* the reaction SiH2N(CH3)2* → SiHN(CH3)2* + H* on Mo(111): rev-vdW-DF2 (remark: not checked against measurements) energy change of the surface reaction, each species adsorbed on its own -0.18 eV
* surface reaction HCOOH* + O* ⟶ HCOO* + OH* on the Ru(0001) slab: r2SCAN+rVV10//rev-vdW-DF2 (remark: not checked against measurements) energy change of the surface reaction, each species adsorbed on its own -0.42 eV